Te$_{4}$S$_{5}$ (P1) was studied in LDA (remark: doubtful: it includes the strain energy of another functional's geometry), where its formation energy equals -0.01 eV/atom. Within PET-MAD-S 1.6 (machine-learned potential), Al$_{6}$Sb$_{2}$PAs$_{3}$ (P31m) is found to have a cell volume per atom of 24.6 Å³/atom. NbTiSi$_{4}$ (F222) was studied in PBEsol, where its lattice parameter along the a axis equals 4.787 angstrom, its lattice constant b equals 8.260 angstrom, its cell length c equals 8.579 angstrom, its D$_{calc}$ equals 4.957 g/cm3, its average nearest-neighbor distance equals 2.536 angstrom and its mean interatomic distance between niobium and its 10 nearest neighbouring atoms equals 2.685 angstrom. A (110) slab of B3 aluminum arsenide (16.1 Å film) was studied in HSE06, where its calculated direct band gap equals 2.275 eV. Measurements on bulk AlAs (cubic, F-43m) find a smallest direct gap of 2.95 eV.